* Zr8NiPtAlGa (#75), superlattice with 2/2 periodicity: DFT-PBEsol volume 19.4 Å^3/atom